HSE06 run on In2ZrI6 (P4/mnc) finished: computed bandgap = 2.35 eV
DD-r2SCANH with spin-orbit coupling run on LuCl3 (C2/m) finished: computed bandgap = 8.41 eV
LDA run on Ta2NiBe2 (P4/mbm) finished: computed bandgap = 0.00 eV
HSE06 run on Rb2CuAuSe2 (P2/m) finished: computed bandgap = 2.22 eV
r2SCAN run on Y2BiGaO6 (Cmc21) finished: computed bandgap = 3.55 eV
HSE06 run on Cd2As3I (C2/c) finished: computed bandgap = 1.45 eV
r2SCAN run on ZnGaHfN3 (R3m) finished: computed bandgap = 2.50 eV
HSE06 run on Ag3SbTe3 (R3c) finished: computed bandgap = 1.00 eV